Simulation summary

trithallium phosphate [P6₃], As(P) center, 1/4 substitution by SevenNet-l3i5 (machine-learned potential) => substitution energy 3.8 eV
AgPt₅Si [P4/mmm], Al(Si) center, 1/4 substitution by optB88-vdW (remark: doubtful: it includes the strain energy of another functional's geometry) => substitution energy -0.2 eV
NiIrSi₄ [R3̄m], Ge(Si) center (4-fold site), 1/16 substitution by DFT (LDA) (remark: doubtful: it includes the strain energy of another functional's geometry) => substitution energy 0.7 eV
Hg₃CdTe₄ [P4̄m2], In(Hg) center (site 2 of 2), 1/12 substitution by DFT-PBEsol => substitution energy 0.1 eV
Al₆GaP₃As₄ [C2/m], Mg(Al) center (next to 5 As and 1 P), 1/18 substitution by GAM (remark: doubtful: it includes the strain energy of another functional's geometry) => substitution energy -0.6 eV
MoSi7C8 [I-4m2], Bi substituting for Si (site 2 of 2), 1 in 14 by DFT (r2SCAN) => substitution energy 5.7 eV
germanium(II) sulfide [R3m], O(S) center, 1/16 substitution by DFT (LDA) => substitution energy -0.9 eV
K2NiF4-type distrontium titanate, W(Ti) center, 1/9 substitution by DFT (r2SCAN) (remark: doubtful) => substitution energy 4.1 eV
Sc2Pd2Sn [P4/mbm], Sb substituting for Sn, 1 in 6 by optPBE-vdW (remark: doubtful: it includes the strain energy of another functional's geometry) => substitution energy -0.1 eV
SnIn₄ [C2/m], Pb(Sn) center, 1/6 substitution by DFT-PBEsol => substitution energy 0.3 eV
Al₃Ga₃B₂P₈ [R3m], N(P) center (site 1 of 8), 1/24 substitution by DFT-PBEsol => substitution energy 0.2 eV
niobium(IV) selenide [P6₃/mmc], Sc(Nb) center (site 2 of 2), 1/12 substitution by rev-vdW-DF2 (remark: doubtful: it includes the strain energy of another functional's geometry) => substitution energy -0.7 eV
Al₅Au₅Sr₂ [Pmmm], Ga(Al) center (next to 3 Al and 5 Au), 1/10 substitution by PET-OMat-S (machine-learned potential) => substitution energy 0.2 eV
ZnCu₂GeTe₄ [I4̄], Ca(Zn) center, 1/4 substitution by DFT (r2SCAN) => substitution energy -1.3 eV
VCsN₂ [Fd3̄m], Zr(V) center, 1/8 substitution by r2SCAN+rVV10 => substitution energy 0.7 eV
Nb3S4 [P63/m], Ti substituting for Nb, 1 in 12 by DFT-PBEsol => substitution energy -0.7 eV